DFT results

- Bi2PbTe4 (#160), sheet, thickness 1 layer: DFT (r2SCAN) (remark: doubtful) ionization potential (IP) 5.68 eV
- GaAl4As5 (Imm2), (100) surface, 6.1 Å film: DFT (PBE) ionization potential (IP) 5.29 eV
- SnSi3S4Se4, sheet: HSE06@PBE (remark: doubtful) ionization potential (IP) 6.46 eV
- wurtzite indium monophosphide(11-20) slab, 10.4-Å-thick slab: r2SCAN+SOC ionization potential (IP) 5.51 eV; vs experimental value: InP (F-43m): ionisation energy 5.7 eV (photoemission threshold)
- B1 calcium monosulfide(001) slab, 8.5-Å-thick slab: hybrid DFT (HSE06) ionization potential (IP) 5.43 eV
- TiHfS2Se2 (#8), sheet, thickness 1 layer: DFT (PBE) ionization potential (IP) 5.47 eV
- YTeF(100) slab (#129), 12.2-Å-thick slab: LAK ionization potential (IP) 4.81 eV
- wurtzite Si0.5Ge0.5(11-20) slab, d_slab = 7.9 Å, hydrogen termination: DFT (PBE) ionization potential (IP) 4.81 eV
- GeSb2Se4, Bi substituting for Sb (site 2 of 2) in a sheet, 1 in 8: DFT (r2SCAN) (remark: doubtful) ionization potential (IP) 5.83 eV
- Ag2Se (P212121), (100) surface, 9.0 Å film: revPBE ionization potential (IP) 5.34 eV
- CdPbS2(11-20) slab (#166), 4.0-Å-thick slab: PBE+D3 ionization potential (IP) 4.97 eV
- GeSb2Se2Te2 (#160), sheet, thickness 1 layer: rev-vdW-DF2 (remark: doubtful) ionization potential (IP) 5.29 eV
- NaO3Cl (P21/m), (001) surface, 6.2 Å film: HSE06@PBE ionization potential (IP) 7.84 eV
- lanthanum yttriate (LaYO3) (#156), (11-20) slab, 7.6-Å-thick slab: DFT (PBEsol) ionization potential (IP) 4.23 eV
- CsCl-type caesium iodide(110) slab (#221), 12.7-Å-thick slab: DFT (LDA) ionization potential (IP) 5.13 eV; vs experimental value: CsI (Pm-3m): ionisation energy 6.4 eV (photoemission threshold)
- BiRbO2(001) slab (#15), 12.6-Å-thick slab: DFT (PBE) ionization potential (IP) 4.32 eV
- lithium nitride hydride (Li4NH) (#88), (001) slab, 9.8-Å-thick slab: DFT (PBEsol) ionization potential (IP) 2.45 eV
- brucite H2MgO2 (P-3m1), sheet, 4 layers: r2SCAN+rVV10 ionization potential (IP) 4.71 eV
- SnHfO4(110) slab (#109), 9.6-Å-thick slab: DFT (PBEsol) ionization potential (IP) 7.88 eV
- low cristobalite (silicon(IV) oxide), (100) slab, 10.1-Å-thick slab: DFT (PBEsol) ionization potential (IP) 6.90 eV; vs experimental value: SiO2 (amorphous): ionisation energy 9.4 eV
- BiCaS2F, sheet: DFT (r2SCAN) ionization potential (IP) 5.10 eV
- PtZrS2Se2 (#6), sheet, thickness 1 layer: rev-vdW-DF2 (remark: doubtful) ionization potential (IP) 6.01 eV
- CdI2-type hafnium(IV) selenide, sheet, thickness 1 layer: DFT (LDA) ionization potential (IP) 5.70 eV
- BiSb3Te6 (#6), sheet, thickness 1 layer: LAK ionization potential (IP) 4.97 eV